DFT results

compound	space group	system	functional	result
TiTaCo8Cu2	R3m	-2% uniaxial strain along [0001]	EAM (force field)	total energy per atom referenced to zero strain 3.159 meV per atom; uniaxial normal stress (compression negative) -4.055 GPa
Zn<sub>7</sub>MgO<sub>8</sub>	C2/m, no. 12	-0.5% equibiaxial strain in (001)	PBEsol	total energy per atom referenced to zero strain 0.480 meV per atom; average in-plane stress (tensile positive) -1.394 GPa